Calculated properties

formula  system  method  remark  result
wurtzite-structure GaN with 16.7% of its cation sites occupied by Er  cell relaxed to zero stress, single Ga40Er8N48 SQS, all units switched together via the layered hexagonal phase  HSE06 on r2SCAN+rVV10 geometries  4f levels left out  computed band gap E_g (at the transition state) 2.35 eV
monoclinic P21/c HfO2 with 6.25% Sn substitution on the cation sublattice and 3.12% uncompensated vacancies on the O sublattice  zero stress, one Hf30Sn2O62 special quasirandom structure (SQS)  HSE06 on r2SCAN+rVV10 geometries  not checked against measurements  computed band gap E_g (counting any defect levels) 4.02 eV
lanthanum- and gallium-doped Pca2_1 ZrO2 with the two dopants on 3.12% and 3.12% of the cation sites respectively and 1.56% of the O sites vacant for charge compensation  zero stress, one Zr30LaGaO63 special quasirandom structure (SQS)  DFT (PBEsol)  not checked against measurements  computed band gap E_g (counting any defect levels) 3.45 eV
t-ZrO2:Tb (P42/nmc) with 6.25% Tb on the cation sublattice and 1.56% charge-compensating V_O on the O sublattice  zero stress, one Zr30Tb2O63 special quasirandom structure (SQS)  HSE06 hybrid DFT  not checked against measurements; 4f levels left out  computed band gap E_g (counting any defect levels) 5.68 eV
polar orthorhombic (Pca21) ZrO2 with Si on 6.25% of the cation sites  (111) film at +1% biaxial strain, one quasi-random Zr30Si2O64 cell, lowest unconstrained path found for polarization reversal in 32 formula units  HSE06 on r2SCAN+rVV10 geometries  the polar phase is strongly distorted  computed band gap E_g (at the transition state) 5.58 eV
antipolar Pbca-Hf0.5Zr0.5O2 with 6.25% of the host cations replaced by silicon  epitaxial constraint: polar phase (001), biaxial strain +1%, orientation of lowest energy for this phase, 1 SQS, Hf15Zr15Si2O64  HSE06 on r2SCAN+rVV10 geometries  not checked against measurements  computed band gap E_g (counting any defect levels) 5.25 eV
TiO2 (anatase, 8 f.u.) with Ti partially replaced by 2 La and 1 W  energetically preferred among sampled configurations, mechanically free, P1 structure  DFT-LDA  not checked against measurements; the anatase cell is probably only metastable; the anatase cell is partly reconstructed  computed band gap E_g 2.39 eV
HfO2 in the centrosymmetric orthorhombic Pbcn structure with yttrium and scandium substituting for 3.12% and 3.12% of the cations, respectively, and charge-balancing vacancies at 1.56% of the oxygen positions  zero stress, one Hf30YScO63 special quasirandom structure (SQS)  r2SCAN meta-GGA  not checked against measurements  computed band gap E_g (counting any defect levels) 4.26 eV